Task: estimate the r2SCAN meta-GGA result for LaSc2Pt2 (I4/mmm).
Answer: La-5d N(EF) per eV per La atom 2.20, La-4f N(EF) per eV per La atom 0.15, Sc-3d N(EF) per eV per Sc atom 1.25 and Pt-5d N(EF) per eV per Pt atom 0.16

Q: What does r2SCAN meta-GGA give for D019 Ti3In (P63/mmc)?
A: The Bader partial charge averaged over Ti sites is 0.51 e and the Bader partial charge averaged over In sites is -1.53 e.

Q: What does r2SCAN+U give for AcCr3(BO3)4 (R32)?
A: The Cr-site μ_spin magnitude (incl. SOC) is 2.41 μB and the total ms (with SOC) is 3.00 μB per formula unit.

Task: estimate the r2SCAN+rVV10 result for AgTe2 (Pnnm).
Answer: N(EF) with SOC 0.47 per eV per atom